According to HSE06@PBE, InGa2Al3N6 in P3m1 (-2.4% biaxial strain in the (11-20) plane) has a theoretical energy band gap of 2.31 eV.

According to PBE+D3(BJ), ordered In₀.₇₅Ga₀.₂₅N in Pmmm (at p = 3 GPa) (remark: doubtful) has a N(E) within ~0.2 eV of EF of 0.264 states/eV per atom.

According to PBE+D3(BJ), ordered W₀.₅Mo₀.₅Te₂ in P2₁/m (ε_[100] = +4.5%, uniaxial) has a V/N of 24.9 Å³/atom.

According to PBEsol, Sr2CaRu3O9 in Cmmm has a net magnetic moment μ of 0.26 μ_B/atom.

At the PBE level, AlNiZr in P6̄2m ((112̄0) biaxial strain, ε = -1%) shows a V/N of 15.9 Å³/atom.

According to PBEsol, Co₉MoTa₂ in R3̄m has a unit-cell parameter a of 5.063 Å, a lattice parameter c of 18.42 Å, a mass density of 12.04 g/cm3, a ⟨dNN⟩ of 2.452 Å, a minimum first-shell distance around Mo of 2.527 Å and a maximum first-shell bond length around molybdenum of 2.532 Å.

According to B3LYP, Ge₂SbScTe₅ in P3m1 has a theoretical energy band gap of 1.07 eV.

At the LDA level, rock-salt NZr shows a N(E) within ~0.2 eV of EF of 0.321 states/eV per atom and a mean magnitude of the group velocity on the Fermi surface of 10.51 10⁵ m/s.